Computed values

## Ir4Al (I4/m), (121) surface
DFT-r2SCAN results
surface energy σ: 2.20 J m⁻²

## GeLa2Se (P4/mmm)
r²SCAN+rVV10 results
shear modulus G: 38 GPa
elastic modulus: 95 GPa

## CuFSSr (P4/nmm)
DFT-r2SCAN results
shear modulus G: 37 GPa
elastic modulus: 95 GPa

## HPd10Sr2 (Cmm2), (110) surface plane, slab: large
RPBE results
DFT-RPBE CO adsorption energy: -1.67 eV
DFT-RPBE HCOO adsorption energy: -2.24 eV
difference in adsorption energies ΔΔE_ads(CO − HCOO) at the RPBE level: 0.57 eV

## TiNb2 (C2/m), (31-1) surface
DFT-r2SCAN results
WF: 4.59 eV

## SrGaSiH (P3m1)
r²SCAN+rVV10 results
ΔHf: -0.53 eV per atom

## Ba8Sr7CaTi16O48 (I4mm)
r²SCANh results
ΔHf: -3.44 eV per atom

## HgNi2Se3 (P-3m1)
DFT-r2SCAN results
average surface energy of the equilibrium crystal shape: 0.49 J m⁻²
percentage area of the main crystallographic form in the equilibrium habit: 35 %
equilibrium crystal shape (ECS) flatness: 2.369
equilibrium crystal shape (ECS) elongation: 1
particle sphericity from the Wulff construction: 0.83
E_f of a 5 nm nanoparticle: -0.254 eV per atom